Simulation summary

Within r²SCAN, InGaAl2N4 (space group Pmn21) (partner: Ag(001)) is found to have a r2SCAN work of adhesion to Ag(001) of 1.13 J/m2, an adhesion-to-cohesion ratio for contact with silver (001) at the r²SCAN level of 0.56 and a γ$_{int}$ with Ag(001) (r2SCAN) of 1.62 J/m2. Ba3SrPb2Ti2O12 (space group R-3) (partner: Ag(001)) was studied in r²SCAN, where its r2SCAN work of adhesion to Ag(001) equals 1.14 J/m2 and its adhesion-to-cohesion ratio for contact with silver (001) at the r²SCAN level equals 0.57.